We ran transition-state theory on HSE06-D3(BJ)//r²SCAN+rVV10 on the reaction Mo(CO)6 → MoC6O6(NH2)* (in which the surface's Si-N bond parts, with what it took from the surface in brackets) at a full inhibitor layer of pivalic acid (bound by tBuCOOH + NH2* → C5H9O2* + NH3; 3.4 per nm²) on a-Si3N4 with 4.3 NH2/nm² and 4.3 NH/nm² (1.16 nm² supercell, gas pressure 10 Pa) (remark: not checked against measurements; from a constrained structure, not a true saddle; its edge-sharing tetrahedra may be unusually reactive; one patch of a glass that a learned potential made; the final products' energy is unknown; the slab has a lower form; with estimated vibrations) and found that its lg(r_net / s⁻¹) per site, competing pathways excluded, T = 150 °C is -58.6, its lg(r_net / s⁻¹) per site, competing pathways excluded, T = 250 °C is -47.4 and its lg(r_net / s⁻¹) per site, competing pathways excluded, T = 350 °C is -39.9.

When the reaction Hf(NMe2)4 → Hf(NMe2)3* + NMe2* (Hf(NMe2)4 = tetrakis(dimethylamido)hafnium) at a full inhibitor layer of ethanethiol (bound by EtSH → C2H5S* + ½ H2; 6.1 per nm²), less one molecule per cell, on clean Cu(111) (1.48 nm² supercell, gas pressure 10 Pa) is calculated with transition-state theory on rev-vdW-DF2//r²SCAN+rVV10 (remark: not checked against measurements; from a constrained structure, not a true saddle; the final products' energy is unknown; with estimated vibrations), the lg(r_net / s⁻¹) per site, competing pathways excluded, T = 150 °C is -31.9, the lg(r_net / s⁻¹) per site, competing pathways excluded, T = 250 °C is -26.9 and the lg(r_net / s⁻¹) per site, competing pathways excluded, T = 350 °C is -23.4.

We ran transition-state theory on r²SCAN+rVV10 on the reaction Cl* + MoOCl4 → MoOCl5* (bound by one of its O in the place of that Cl) on chlorinated m-HfO2(-111) (2.3 terminal Cl/nm², 6.9 bridging Cl/nm²) (1.31 nm² supercell, gas pressure 10 Pa) (remark: this method missed its lab check on sticking probabilities; includes the strain of a crowded layer; the product can fall back, so it assumes a further step that takes 1 s) and found that its lg(r_net / s⁻¹) per site, competing pathways excluded, T = 150 °C is -14.1, its lg(r_net / s⁻¹) per site, competing pathways excluded, T = 250 °C is -14.1, its lg(r_net / s⁻¹) per site, competing pathways excluded, T = 350 °C is -14.0 and its lg(r_net / s⁻¹) per site, competing pathways excluded, T = 450 °C is -13.9.

When the reaction RuCpEt(CO)2 → Ru(C5H5)Et(CO)* + CO (RuCpEt(CO)2 = dicarbonyl(cyclopentadienyl)(ethyl)ruthenium) at a full inhibitor layer of (dimethylamino)trimethylsilane (bound by SiMe3(NMe2) + H* → SiC3H9* + C2H7N; 0.7 per nm²) on methylated amorphous SiO2 (a model of SiOCH), with 2.8 Si-CH3 and 1.4 OH per nm² (1.45 nm² cell, gas at 10 Pa) is calculated with transition-state theory on rev-vdW-DF2//r²SCAN+rVV10 (remark: not checked against measurements; an unconfirmed saddle; one patch of a glass that a learned potential made; the separated products may be too high; the slab may have a lower form; with estimated vibrations), the lg(r_net / s⁻¹) per site, competing pathways excluded, T = 150 °C is -23.7, the lg(r_net / s⁻¹) per site, competing pathways excluded, T = 250 °C is -19.5 and the lg(r_net / s⁻¹) per site, competing pathways excluded, T = 350 °C is -16.6.

When the reaction [C6H3N3]H* + RuO4 → [C6H3N3]ORuO2(OH)* at a full inhibitor layer of benzotriazole (bound by benzotriazole → C6H4N3* + ½ H2; 5.0 per nm²), less one molecule per cell, on TiN(100) (clean surface) (1.78 nm² supercell, gas pressure 10 Pa) is calculated with transition-state theory on optB88-vdW//r²SCAN+rVV10 (remark: not checked against measurements; the adsorbed precursor is ionized, so this holds only at about one per cell; with estimated vibrations), the lg(r_net / s⁻¹) per site, competing pathways excluded, T = 150 °C is -3.8, the lg(r_net / s⁻¹) per site, competing pathways excluded, T = 250 °C is -3.0 and the lg(r_net / s⁻¹) per site, competing pathways excluded, T = 350 °C is -2.7.

When the reaction [C5H14NSi]* + Ru(EtCp)2 → EtCp* + [C5H14NSi]Ru(EtCp)* (Ru(EtCp)2 = bis(ethylcyclopentadienyl)ruthenium) at a full inhibitor layer of (dimethylamino)trimethylsilane (bound by SiMe3(NMe2) → SiC5H14N* + ½ H2; 2.0 per nm²), less one molecule per cell, on clean Co(0001) (1.47 nm² supercell, gas pressure 10 Pa) is calculated with transition-state theory on rev-vdW-DF2//r²SCAN+rVV10 (remark: not checked against measurements; from a constrained structure, not a true saddle; the final products' energy is unknown; with estimated vibrations), the lg(r_net / s⁻¹) per site, competing pathways excluded, T = 150 °C is -35.3, the lg(r_net / s⁻¹) per site, competing pathways excluded, T = 250 °C is -28.8 and the lg(r_net / s⁻¹) per site, competing pathways excluded, T = 350 °C is -24.4.

We ran transition-state theory on rev-vdW-DF2//r²SCAN+rVV10 on the reaction [C6H6N]* + HfCl4 → Cl* + [C6H6N]HfCl3 at a full inhibitor layer of aniline (bound by aniline → C6H6N* + H*; 4.5 per nm²), less one molecule per cell, on clean C54-TiSi2(001) surface (1.57 nm² supercell, gas pressure 10 Pa) (remark: not checked against measurements; from a constrained structure, not a true saddle; the products lie above the transition state; the slab has a lower form; with estimated vibrations) and found that its lg(r_net / s⁻¹) per site, competing pathways excluded, T = 150 °C is -1.3, its lg(r_net / s⁻¹) per site, competing pathways excluded, T = 250 °C is -1.2 and its lg(r_net / s⁻¹) per site, competing pathways excluded, T = 350 °C is -1.1.

When the reaction O-[C4H12NSi]* + Mo(NMe2)4 → O-Mo(NMe2)3* + [C4H12NSi]NMe2 (Mo(NMe2)4 = tetrakis(dimethylamido)molybdenum) at a full inhibitor layer of bis(dimethylamino)dimethylsilane (bound by SiMe2(NMe2)2 + H* → SiC4H12N* + C2H7N; 1.8 per nm²), less one molecule per cell, on amorphous Al2O3 with 7.2 OH/nm² (1.11 nm² supercell, gas pressure 10 Pa) is calculated with transition-state theory on optB88-vdW//r²SCAN+rVV10 (remark: not checked against measurements; from a constrained structure, not a true saddle; its electronic state is in doubt; one patch of a glass that a learned potential made; the slab has a lower form; the true top may be higher; with estimated vibrations), the lg(r_net / s⁻¹) per site, competing pathways excluded, T = 150 °C is -18.8, the lg(r_net / s⁻¹) per site, competing pathways excluded, T = 250 °C is -16.3 and the lg(r_net / s⁻¹) per site, competing pathways excluded, T = 350 °C is -14.6.

When the reaction HfCl4 → HfCl3* + Cl* at a full inhibitor layer of isopropanol (bound by iPrOH → C3H7O* + ½ H2; 3.8 per nm²) on bare Ru(0001) (1.57 nm² cell, gas at 10 Pa) is calculated with transition-state theory on r²SCAN+rVV10 (remark: not checked against measurements; from a constrained structure, not a true saddle; the inhibitors move aside, over an unknown barrier; the top may be a constrained point on the way into the layer; with estimated vibrations), the lg(r_net / s⁻¹) per site, competing pathways excluded, T = 150 °C is 1.4, the lg(r_net / s⁻¹) per site, competing pathways excluded, T = 250 °C is 1.2 and the lg(r_net / s⁻¹) per site, competing pathways excluded, T = 350 °C is 1.1.

We ran transition-state theory on optB88-vdW//r²SCAN+rVV10 on the reaction SiMe2(nBu)(NMe2) → C8H20NSi* + H* (by C-H scission; SiMe2(nBu)(NMe2) = butyl(dimethylamino)dimethylsilane) on bare W(110) (1.13 nm² cell, gas at 10 Pa) (remark: r2SCAN+rVV10 missed its lab check on sticking probabilities; crowded by its periodic images) and found that its lg(r_net / s⁻¹) per site, competing pathways excluded, T = 150 °C is 4.3, its lg(r_net / s⁻¹) per site, competing pathways excluded, T = 250 °C is 4.3, its lg(r_net / s⁻¹) per site, competing pathways excluded, T = 350 °C is 4.2 and its lg(r_net / s⁻¹) per site, competing pathways excluded, T = 450 °C is 4.0.

We ran transition-state theory on r²SCAN+rVV10 on the reaction [C8H17S]* + MoCl5 → Cl* + [C8H17S]MoCl4* at a full inhibitor layer of 1-octanethiol (bound by OctSH → C8H17S* + ½ H2; 5.9 per nm²), less one molecule per cell, on clean Mo(110) (1.54 nm² supercell, gas pressure 10 Pa) (remark: not checked against measurements; each molecule is taken to wait as the bound ion; from a constrained structure, not a true saddle; the adsorbed precursor is ionized, so this holds only at about one per cell; the rate leaves out the wait in a deeper state, so may be far too fast; the reference layer relaxed to a lower form; the top may be a constrained point on the way into the layer; with estimated vibrations) and found that its lg(r_net / s⁻¹) per site, competing pathways excluded, T = 250 °C is 1.8, its lg(r_net / s⁻¹) per site, competing pathways excluded, T = 400 °C is 2.0 and its lg(r_net / s⁻¹) per site, competing pathways excluded, T = 550 °C is 1.5.

When the reaction Ru(EtCp)2 → Ru(EtCp)* + EtCp* (Ru(EtCp)2 = bis(ethylcyclopentadienyl)ruthenium) on amorphous TiO2 with 4.1 OH per nm² (1.46 nm² cell, gas at 10 Pa) is calculated with transition-state theory on rev-vdW-DF2//r²SCAN+rVV10 (remark: this method missed its lab check on sticking probabilities; a higher saddle may lie on the way; one patch of a glass that a learned potential made; the product can fall back, so it assumes a further step that takes 1 s; the saddle covers only part of the step; the saddle may be that of another motion; with estimated vibrations), the lg(r_net / s⁻¹) per site, competing pathways excluded, T = 150 °C is -26.4, the lg(r_net / s⁻¹) per site, competing pathways excluded, T = 250 °C is -22.2, the lg(r_net / s⁻¹) per site, competing pathways excluded, T = 350 °C is -20.9 and the lg(r_net / s⁻¹) per site, competing pathways excluded, T = 450 °C is -20.0.

When the reaction BuSH → C4H9S* + H* (by C-H scission; BuSH = butanethiol) on bare NiSi(010) slab cut from the Pnma cell with b as its shortest edge (1.13 nm² supercell, gas pressure 10 Pa) is calculated with transition-state theory on optB88-vdW//r²SCAN+rVV10 (remark: r2SCAN+rVV10 missed its lab check on sticking probabilities; assumes that the H is carried off; the slab has a lower form; with estimated vibrations), the lg(r_net / s⁻¹) per site, competing pathways excluded, T = 150 °C is -0.1, the lg(r_net / s⁻¹) per site, competing pathways excluded, T = 250 °C is 0.1, the lg(r_net / s⁻¹) per site, competing pathways excluded, T = 350 °C is 0.0 and the lg(r_net / s⁻¹) per site, competing pathways excluded, T = 450 °C is -0.1.

We ran transition-state theory on optB88-vdW//r²SCAN+rVV10 on the reaction MoCl5 → MoCl4* + Cl* at a full inhibitor layer of acetic acid (bound by AcOH → C2H3O2* + ½ H2; 7.2 per nm²), less one molecule per cell, on clean Pt(111) (1.67 nm² supercell, gas pressure 10 Pa) (remark: not checked against measurements; each molecule is taken to wait as the bound ion; the adsorbed precursor is ionized, so this holds only at about one per cell; the inhibitors move aside, over an unknown barrier; the product can fall back, so it assumes a further step that takes 1 s; with estimated vibrations) and found that its lg(r_net / s⁻¹) per site, competing pathways excluded, T = 250 °C is -16.6, its lg(r_net / s⁻¹) per site, competing pathways excluded, T = 400 °C is -15.8 and its lg(r_net / s⁻¹) per site, competing pathways excluded, T = 550 °C is -15.3.